Calculated properties

According to r2SCAN meta-GGA, vacant O site near the boundary between non-crystalline SiO₂ and non-crystalline InGaZnO₄ (with the Fermi level at the a-InGaZnO₄ VBM and O₂ molecules as reference state, 1.3 Å into a-InGaZnO₄ from interface 1, bonds to 1 gallium and 2 indium) (remark: one site in one model; not converged with the cell's size; not checked against measurements) has a defect formation energy in charge state 0 of 3.69 eV. At the RPBE ΔSCF on r2SCAN+rVV10 geometries level, a C atom (in C9H24NO3Si, which has no bond to the surface; bonded to 2 H, O and C; 3.9 Å above the adsorbate-free surface's top heavy atom) of reacted (3-aminopropyl)triethoxysilane (turned into C9H24NO3Si (with H from the slab, with no bond to the surface)) on Ru(0001) slab with H adatoms in threefold fcc sites at full monolayer coverage (coverage = 0.63/nm2) (remark: not checked against measurements; other products may be lower; the hole is probably overscreened in this small cell) shows a core-level C 1s binding-energy shift (relative to C bonded to 2 H, O and C in gaseous APTES, after adding the adsorbate-free surface's work function) of -0.36 eV. At the optB88-vdW//r2SCAN+rVV10 level, tricarbonyl(trimethylenemethane)ruthenium adsorbed on a full inhibitor layer of butylphosphonic acid (bound by BuPO3H2 + OH* → PC4H10O3* + H2O; 3.4 per nm²), less one molecule per cell, on amorphous SiO2 with 4.1 OH per nm² (1.45 nm² cell) (remark: not checked against measurements; one patch of a glass that a learned potential made; the slab has a lower form) shows an adsorption energy for molecular (undissociated) adsorption, negative if favorable of -0.95 eV. According to LAK on r2SCAN geometries, an O atom (bonded to 1 In, 2 Ga and 1 Zn; 3.63 Å from the defect) at interstitial H (charge +1; as a hydroxyl; nearest metals Ga at 2.3 Å, Zn at 2.6 Å, Zn at 2.7 Å, Ga at 2.9 Å and In at 3.1 Å) in amorphous InGaZnO4 of low density (5.53 g/cm³) (remark: such values missed their lab check; a learned potential made the glass) has a ¹⁷O quadrupole coupling C_Q (eQV_zz/h) of -2.78 MHz. At the G0W0 from r2SCAN + r2SCAN+rVV10 relaxation energies level, a platinum-for-boron substitution in h-BN (remark: spin-orbit coupling matters here, and is left out; less sure for a partly filled d or f shell; the host's gap may be too narrow; not converged with the cell's size; not checked against measurements) shows a donor level (0/+) above Ev of 2.00 eV. According to HSE06 hybrid DFT, an O vacancy near the interface of ZrO2/SiO2 on Si(001) (2.2 Å into the amorphous SiO2 from interface 1, the upper (001) face of Si against SiO2, at a site bonded to 2 Si, Fermi level at the VBM of Si, against O2 molecules) (remark: one site in one model; not checked against measurements) has a defect formation energy in charge state 0 of 5.47 eV. According to r2SCAN+rVV10//rev-vdW-DF2, the reaction Pt(Cp)* → Pt(cyclo[CCHCHCHCH])* + H* on Si-terminated PtSi(011) (axes b < a < c) (remark: the same calculation in rev-vdW-DF2 missed its lab check; the barrier may be too low, as DFT didn't follow the whole path) has a barrier height from the adsorbed reactant to the transition state of 0.82 eV. At the r2SCAN on HSE06 geometries level, P on Si's site next to a vacancy of Si in 4H-SiC [P63mc] (4H polytype, charge -2, spin 1/2, on the hexagonal site of Si and the quasi-cubic site of Si, about C1 symmetry, nucleus: C with 4 Si at 1.88 to 1.90 Å, 2.92 Å from the atom with the most spin) shows a spin density integrated over the atom's Voronoi cell of 0.049 electrons.